First-principles data

Q: What does ωB97X-D3(BJ) give for gaseous SiH2(thf) (name: dihydrido(tetrahydrofuran)silicon)?
A: The Hirshfeld atomic charge of Si is -0.06 e, the lowest Hirshfeld charge on a terminal H atom bonded to the central Si is -0.14 e, the maximum Hirshfeld charge q of an individual terminal H on the central Si atom is -0.13 e and the Hirshfeld charge on the tetrahydrofuran ligand is 0.33 e.

Task: estimate the ωB97X-D3(BJ) result for gaseous SiBr(OMe)3 (name: bromotrimethoxysilane).
Answer: distance between Si and Br 2.226 Å, Si(center)–O(ligand) distance 1.616 Å, Br–Si–O valence angle 109 ° and oxygen–silicon–oxygen angle 110 °

Q: What does r2SCAN+rVV10 give for one H2 molecule in amorphous hydrogenated silicon carbonitride (a-SiCN:H) containing 39 at.% hydrogen (Si36N22C28H54 model) (transition state with a closest contact of 2.22 Å between two H atoms, at the bottleneck of one cell, centered 2.03 Å from the nearest atom of the glass before insertion) (remark: the glass is a bond-switching model)?
A: The net Bader charge on the molecule is 0.00 e, the molecular bond length is 0.744 Å, the maximum atomic displacement of the glass is 0.24 Å and the glass strain energy is 0.03 eV.

Q: What does DD-PBE0 give for interstitial O in amorphous In-Ga-Zn oxide (In:Ga:Zn = 2:1:3) (remark: a learned potential made the glass; not checked against measurements, and a related check on crystals missed)?
A: The standard deviation of the (0/-2) charge transition level over sites is 0.29 eV and the standard deviation σ of the site-resolved (0/-2) charge-state transition levels referenced to the valence-band maximum is 0.26 eV.

Task: estimate the optB88-vdW//r2SCAN+rVV10 result for bis(ethylcyclopentadienyl)ruthenium adsorbed on a full inhibitor layer of (diethylamino)trimethylsilane (bound by SiMe3(NEt2) + H* → SiC3H9* + C4H11N; 2.8 per nm²), less one molecule per cell, on a-SiO2 slab with 4.1 surface OH per nm² (1.45 nm² supercell) (remark: not checked against measurements; one patch of a glass that a learned potential made; the slab has a lower form).
Answer: ΔE_ads for the molecularly adsorbed state (negative = stable) -1.10 eV

Q: What does r2SCAN+rVV10 give for a wurtzite AlN(0001) capacitor with short-circuited Ir(110) electrodes (film thickness 8 cation planes, face-centered cubic iridium strained in-plane to match the film, atomically sharp interfaces, single-domain state) (remark: not checked against measurements)?
A: The mid-film out-of-plane polarization as a fraction of the bulk value is 99 %.

Task: estimate the B3LYP-D4/C-PCM result for the fifth intermediate in the aqueous cleavage of the Si-N bond of Si(NH2)2F-NHSiH3 (a cluster model of silicon nitride) by HF2⁻ (2 further explicit waters, etchant at 1 mol/L, associative path; at this point: adduct).
Answer: length of the Si–N bond to the leaving group 2.049 Å

Q: What does r²SCAN give for an O atom (bonded to 1 In, 1 Ga and 1 Zn; to 2 In, 1 Ga and 1 Zn without the defect; 3.05 Å from the defect) at interstitial H (charge -1; as a hydroxyl; nearest metals Ga at 2.2 Å, In at 2.6 Å, In at 2.6 Å, Zn at 2.9 Å and In at 3.4 Å) in a-InGaZnO4 (cooling rate 270 K/ps) (remark: such values missed their lab check; a learned potential made the glass; it may ionize in a larger cell; metals trap two of the electrons, and in HSE06 such forms are almost never as stable as charge +1)?
A: The ¹⁷O C_Q is 5.64 MHz and the ηQ is 0.25.